{"formula": "SiH3(NMe2) adsorbed on β-Si3N4(0001) with 6.0 NH2 and 6.0 NH per nm²", "case": "molecularly adsorbed at 0.67 per nm²", "xc": "CCSD(T)-corrected RPA+rSE//r2SCAN+rVV10", "remark": "not checked against measurements", "ΔE_ads (negative means binding) [eV]": -0.35}